Computed values

When an O vacancy near the interface of the (001) face of monoclinic HfO₂ on amorphous SiO₂ (1.5 Å into the monoclinic HfO2 from interface 1, total charge 0, reaction: the O vacancy + H2 → 2 H on its cations) is calculated with r2SCAN+rVV10 (remark: one path at one site in one model; the H2 is bound to the site; the start was held apart, and is no minimum; a doubtful saddle; no saddle lies above both ends; not checked against measurements), the forward energy barrier is 0.00 eV.

When a C atom (in CO; bonded to O, and to 3 Rh of the surface) of the adsorbed product of the step CoCp(CO)2 → Co(C5H5)(CO)* + CO* on Rh(111) (clean surface) (coverage = 1.01/nm2) is calculated with PBEsol ΔSCF on r2SCAN+rVV10 geometries (remark: its lab check passed, but had no case like this; the product may have lower forms), the C 1s binding energy (referenced to the Fermi level, calibrated to one measured line) is 285.43 eV.

When zinc blende GaN co-doped with 16.7% Ca and 16.7% Ge on the cation sites (unstressed, disorder represented by a single Ga₃₂Ca₈Ge₈N₄₈ quasirandom cell) is calculated with HSE06 on r2SCAN+rVV10 geometries (remark: this method missed its lab check), the calculated electronic band gap (counting any defect levels) is 2.2 eV.

We ran r2SCAN-D4//ωB97X-D3(BJ) on the gas-phase dissociative electron attachment e⁻ + InMeF(dmp) → InMe(dmp)⁻ + F (dmp: 3-dimethylaminopropyl) (remark: not checked against measurements) and found that its thermochemical threshold Eth(0 K) is 4.60 eV.

We ran r2SCAN+rVV10 on vacancy-compensated Ca-doped ZrO₂ (monoclinic, P21/c) with 3.12% Ca on cation sites and 1.56% vacancies on O sites (in-plane lattice fixed to the polar phase's (111) plane at +1% biaxial strain, most stable orientation of this phase, one Zr₃₁CaO₆₃ special quasirandom structure) (remark: not checked against measurements) and found that its mean strain-clamped static permittivity, electronic plus ionic is 21.1, its ε⊥ at constant strain (long axis ≈55°, twofold axis ≈55° to the film normal, normal within the obtuse monoclinic angle) is 22.6, its mean high-frequency relative permittivity is 4.99, its lowest eigenvalue of the clamped static dielectric tensor is 19.0, its middle eigenvalue of the static dielectric tensor at fixed strain is 21.4 and its maximum principal value of the clamped static dielectric tensor (constant strain) is 22.9.

When amorphous SiO₂ with 2.1 OSiMe3 and 2.1 OH per nm², with adsorbed Mo(C₆H₆)₂ (molecular adsorbate, areal density 0.69 nm⁻²) is calculated with ωB97M-V//r2SCAN+rVV10 (remark: not checked against measurements; one small patch, and a learned potential made the glass; the surface is metastable, as it has a lower form), the binding energy to the surface (negative if bound) is -1.02 eV.

When an O vacancy near the interface of amorphous Al2O3 on amorphous SiO2 (0.1 Å into the amorphous SiO2 from interface 2, at a site bonded to 1 Al + 1 Si) is calculated with HISS (remark: one site in one model; a metastable level in HSE06; a nearby site is lower; a lower state of another sort isn't counted; includes a wider rearrangement of the stack; not converged with the cell's size; the same calculation in HSE06 missed its lab check), the E(+2/+1) − EV, with EV of amorphous Al₂O₃ is 2.55 eV.

When the reaction Mo((CH3)3CN)(N(CH3)2)* → Mo(N(CH3)2)* + (CH3)3CN* on Mo/N-terminated β-Mo2N(001) is calculated with optB88-vdW//rev-vdW-DF2 (remark: the same calculation in rev-vdW-DF2 missed its lab check; the program warned about an electronic state; a much lower path may exist; an earlier saddle may be higher), the activation energy from the adsorbed reactant is 1.58 eV.

When a 4-layer stack of BN in Ab Bc Ca Ac stacking (anion positions in capital letters, lowest atomic plane first) is calculated with HSE06 on r2SCAN+rVV10 geometries (remark: not checked against measurements), the V_2 − V_1 (mean electrostatic potential at each layer's atoms, layers numbered from the bottom) is 134.0 mV, the V_3 − V_2 (mean electrostatic potential at each layer's atoms, layers numbered from the bottom) is 115.9 mV and the V_4 − V_3 (mean electrostatic potential at each layer's atoms, layers numbered from the bottom) is -19.8 mV.

When the elementary step SiH₂CH₃* + * → CH₃* + SiH₂* on Ru(0001) is calculated with harmonic transition-state theory on rev-vdW-DF2 (remark: this method missed its lab check on barriers; the barrier may be far too high, as the path may not begin at the reactant's lowest pose), the lg(k_rev/s⁻¹) at 300 °C, site-normalised, unit coverages is 6.4.

When the symmetric tilt boundary on the (101̄5) plane of hcp rhenium, rotation axis [12̄10] is calculated with PBEsol + spin-orbit coupling + Landauer transport (remark: the same calculation in r2SCAN missed its lab check; may depend on the cell's size), the resistance-area product is 1.47 fΩ m², the ⟨R⟩, average electron reflection probability is 60.3 % and the Landauer conductance per unit area is 0.4094 ×10¹⁵ S/m².

When the gas-phase dissociative electron attachment e⁻ + Ta(NtBu)F2 → Ta(NtBu)F + F⁻ is calculated with B2GP-PLYP-D3(BJ)//ωB97X-D3(BJ) (remark: not checked against measurements), the thermochemical threshold Eth(0 K) is 3.27 eV.

When a Ga atom (with a share of the trapped electrons; neighbours O at 1.93, 2.02, 2.04 and 2.09 Å; nearest metal In at 2.76 Å; 3.01 Å from the defect) at interstitial H (charge -1; as a hydroxyl; nearest metals Zn at 2.3 Å, Zn at 2.5 Å, In at 2.6 Å, In at 2.6 Å and Ga at 3.0 Å) in a-InGaZnO₄ obtained at a quenching rate of 3 K ps⁻¹ is calculated with DFT (r2SCAN) (remark: a learned potential made the glass; it may ionize in a larger cell; metals trap two of the electrons, and in HSE06 such forms are almost never as stable as charge +1), the s-electron gain inside the atomic sphere vs. the same atom with no defect is 0.06.

We ran RPBE//rev-vdW-DF2 on adsorbed CH₃NC(CH₂)NCH₃ on the Si-terminated (111) surface of CoSi₂ at a preadsorbed Si coverage of 16.1 atoms nm⁻² (cell cross-section 1.12 nm^2) (remark: the same calculation in rev-vdW-DF2 missed its lab check on clean surfaces) and found that its formation energy taking CH₄(g), NH₃(g) and H₂(g) as reference states is 6.02 eV and its adsorption energy penalty vs. the clean surface (positive = weaker binding) is 0.24 eV.

We ran r2SCAN+rVV10 on AlCl₃/β-Si₃N₄(0001) with 6.0 Cl nm⁻² and 6.0 NH nm⁻² (molecular adsorbate, areal density 0.67 nm⁻²) (remark: not checked against measurements) and found that its adsorption energy with respect to 1/2 Al₂Cl₆(g) is 0.23 eV.

We ran PBEsol ΔSCF on HSE06 geometries on an O atom (bonded to 4 Al at 1.78 to 2.28 Å; 3.1 Å into the amorphous Al2O3 from the interface) in a stack of Al₂O₃ on the In-terminated InAs(001) surface (remark: atoms' shifts narrowly missed their lab check; one small model of the interface) and found that its oxygen 1s binding energy minus its average over the interior of the amorphous Al₂O₃ layer is -0.50 eV, its initial-state O 1s core-level shift with respect to the average line position inside the a-Al₂O₃ is -0.31 eV and its ΔBE(O 1s) from final-state screening (vs. a-Al₂O₃ interior average) is -0.19 eV.

We ran DFT (r2SCAN) on oxygen at the [11̄0] tilt Σ11 (113) symmetric coincidence-site-lattice grain boundary in FCC Cu (ground-state solute position, one solute per 0.85 nm² of boundary) and found that its distance from the O solute to the nearest Cu atom is 2.04 angstrom, its atoms-in-molecules (AIM) charge of the O solute atom is -1.14 e and its O solute Voronoi volume is 8.1 Å3.

When HF-mediated Ge–Sn bond scission in the GeSn model cluster GeH₂(OH)-SnH₃ in water (3 added explicit waters, c(etchant) = 1 mol/L, along the associative path) is calculated with PBE0-D3(BJ)/SMD//B3LYP-D4 (remark: this method missed its lab check), the G_rel of the reactant complex (RC) at 25 °C, with the infinitely separated reactants set to zero is 11.2 kJ mol⁻¹, the first transition-state Gibbs energy referenced to infinitely separated reactants (germanium–fluorine bond formation and 4 hydrogen transfers, 25 °C) is 62.9 kJ mol⁻¹, the Gibbs energy change from the separated reactants to the first intermediate (adduct) at 25 °C is 16.0 kJ mol⁻¹, the free-energy change from the separated reactants to the second transition state (Ge–Sn bond scission accompanied by hydrogen transfer) at 25 °C is 102.1 kJ mol⁻¹, the second-intermediate free energy referenced to the free reactants (bond broken, entering group bonded to the centre, 25 °C) is 96.9 kJ mol⁻¹ and the TS3 free energy referenced to the free reactants (H transfer, 25 °C) is 112.3 kJ mol⁻¹.

We ran r2SCAN+rVV10//rev-vdW-DF2 on the Rh(PF₃)₂ adsorbate on the Al/Rh-terminated RhAl(110) facet (remark: the same calculation in rev-vdW-DF2 missed its lab check) and found that its formation energy (reference phases: Rh(s), HF(g), PH₃(g), H₂(g)) is -5.98 eV.

We ran harmonic transition-state theory on rev-vdW-DF2 on the reaction Ir(C2H4)2(Cp)* → Ir(C2H4)2* + (Cp)* on Ir(111) (remark: this method missed its lab check on barriers; the path may rise further; only an estimate, as no saddle converged) and found that its log10 kf(200 °C) in s⁻¹ is 8.2, its log10 kf(300 °C) in s⁻¹ is 9.2, its log10 kf(400 °C) in s⁻¹ is 9.9, its lg(k_rev/s⁻¹) at 300 °C, site-normalised, unit coverages is -15.2 and its log10 of the fraction of gas-phase collisions with the surface that lead to reaction at 300 °C is -0.4.

We ran rev-vdW-DF2 on r2SCAN+rVV10 geometries on the reaction Ga-O + H2O → Ga-OH + H-O of one molecule with one Ga-O bond in a-Ga₂O₃ (one site picked for a low-lying product, d(Ga–O) = 1.79 Å, ∠Ga–O–Ga = 103°, attacked Ga bound to 4 O, leaving O to 2 Ga) (remark: barely checked against measurements; a learned potential made the glass; other bonds change too; probably about 0.2 eV too low, to judge by coupled cluster on molecules; the search is unsure in glasses with a metal; the attacked bond doesn't fully break) and found that its E(TS) − E(free molecule) − E(empty glass) is -0.19 eV.

We ran optB88-vdW//rev-vdW-DF2 on AlH(CH₃)₂Cl_ads → AlH(CH₃)₂_ads + Cl_ads on aluminum-terminated RuAl(100) (remark: this method puts whole depositions too far uphill) and found that its energy change of the surface reaction, each species adsorbed on its own is -0.02 eV.

When the reactant complex of the gas-phase ligand exchange SiHCl3 + Al(N(CH3)2)3 → SiHCl2N(CH3)2 + Al(N(CH3)2)2Cl (calculated as a singlet) is calculated with ωB97X-D3(BJ), the r(Si–Cl) of the scissile bond is 2.05 angstrom, the MBO(Si–Cl) for the bond broken during the reaction is 1.21, the r(Al–N) of the scissile bond is 1.99 angstrom, the MBO(Al–N) for the bond broken during the reaction is 0.58, the Si–N distance (bond formed in the reaction) is 1.82 angstrom and the Mayer bond index of the Si-N bond that the reaction creates is 0.88.

We ran r2SCAN+rVV10 on Ce-doped polar orthorhombic Hf₀.₅Zr₀.₅O₂ (Pca2₁) with Ce on 6.25% of cation sites (ε = -2% (biaxial), (001) film, Hf₁₅Zr₁₅Ce₂O₆₄ SQS supercell, uniform P reversal, oxygen moving across the cation planes via a Pbcm structure) and found that its average volume per cation in the transition-state structure is 32.81 Å3 and its calculated electronic band gap (at the transition state) is 2.3 eV.